{"compound": "MgO", "space_group": "Fm-3m", "system": "Bi on Mg's site, charge +3", "method": "PBEsol", "distance from Bi to O (the 6 nearest O) [Å]": 2.10, "stretching force constant between Bi and O (the 6 nearest O) [eV/Å²]": 11.3}